Calculated properties

When the pyrite-type RhO2 (110) surface (6.8 Å film) is calculated with HSE06, the density of states within about 0.2 eV of the Fermi level is 0.438 states/eV per atom. When the ScHfRhCo (110) surface in F-43m (6.7 Å film) is calculated with r²SCAN (remark: doubtful), the density of states within about 0.2 eV of the Fermi level is 0.591 states/eV per atom. We ran HSE06 on ordered In0.5Al0.5S in C2/m and found that its density of states within about 0.2 eV of the Fermi level is 0.021 states/eV per atom. When the Ni4CuAl5 (101) surface in P4/mmm (8.5 Å film) is calculated with HSE12, the density of states within about 0.2 eV of the Fermi level is 0.329 states/eV per atom.